DFT-PBE run on Ga3LuO6 (Cm, monoclinic), +2.4% (010) biaxial strain (remark: doubtful) finished: hole mass (harmonic mean over directions) = 4.572 m_e, energy relative to the unstrained cell = 11.14 meV/atom
DFT-PBEsol run on ordered PbS0.2Se0.4Te0.4 (R3m, rhombohedral), +1.2% (0001) biaxial strain finished: hole mass (harmonic mean over directions) = 0.110 m_e, energy relative to the unstrained cell = 1.800 meV/atom, mean in-plane stress, positive in tension = 0.819 GPa
DFT-PBE run on ordered Sn0.75Ge0.25S0.25Se1.75, 2D slab, ε_biax = +1% in plane finished: hole mass (harmonic mean over directions) = 0.373 m_e, energy relative to the unstrained cell = 1.957 meV/atom, mean in-plane stress, positive in tension = 0.762 N/m
PBE+D3(BJ) run on SbNbCl8 (Cmmm, orthorhombic) finished: hole mass (harmonic mean over directions) = 0.771 m_e
DFT-r2SCAN run on AlGaBN3 (P3m1, trigonal) finished: hole mass (harmonic mean over directions) = 0.668 m_e
DFT-PBEsol run on ordered Sn0.25Ge0.5Si0.25O2 (C2/m, monoclinic), uniaxial strain ε = -0.5% along [001] finished: hole mass (harmonic mean over directions) = 1.346 m_e, energy relative to the unstrained cell = 0.184 meV/atom, uniaxial stress, positive in tension = -0.967 GPa
DFT-PBE run on InGa3N4 (Amm2), -1% biaxial strain in the (010) plane finished: hole mass (harmonic mean over directions) = 0.249 m_e, energy relative to the unstrained cell = 2.678 meV/atom, mean in-plane stress, positive in tension = -3.247 GPa
DFT (LDA) run on WSSe (Cm, monoclinic), +1.6% (100) biaxial strain finished: hole mass (harmonic mean over directions) = 0.653 m_e
r²SCAN+D3(BJ) run on PtHfS2Se2 (P3m1, trigonal), uniaxial strain ε = +1% along [1-100] finished: hole mass (harmonic mean over directions) = 1.348 m_e, energy relative to the unstrained cell = 0.932 meV/atom, uniaxial stress, positive in tension = 1.383 GPa
DFT-PBE run on Al3Ga3NAs5 (Pmm2, orthorhombic), +1.6% equibiaxial strain in (001), other strain components zero finished: hole mass (harmonic mean over directions) = 0.124 m_e, energy relative to the unstrained cell = 5.416 meV/atom, mean in-plane stress, positive in tension = 2.476 GPa
DFT (LDA) run on GeSiAs2O (Cc, monoclinic) finished: hole mass (harmonic mean over directions) = 0.503 m_e
vdW-DF2 run on ordered Ge1.5Sn1.5N4 (R3, rhombohedral) (remark: doubtful) finished: hole mass (harmonic mean over directions) = 1.931 m_e
TPSS run on ordered Ge0.25Si0.75O2 (Cmmm, orthorhombic), +0.8% (001) biaxial strain finished: hole mass (harmonic mean over directions) = 1.283 m_e, energy relative to the unstrained cell = 1.429 meV/atom, mean in-plane stress, positive in tension = 3.704 GPa
rev-vdW-DF2 run on CrInBr3 (P21/c, monoclinic), -1.5% (001) biaxial strain (remark: doubtful: the gap is so narrow that the bands may be inverted) finished: hole mass (harmonic mean over directions) = 1.525 m_e
DFT-r2SCAN run on lithium metagermanate (Cmc21, orthorhombic), +0.5% (010) biaxial strain (remark: doubtful) finished: hole mass (harmonic mean over directions) = 2.900 m_e
DFT-PBE run on CdZnTe2 (R3m), -3.6% biaxial strain in the (0001) plane finished: hole mass (harmonic mean over directions) = 0.166 m_e, energy relative to the unstrained cell = 21.44 meV/atom, mean in-plane stress, positive in tension = -2.927 GPa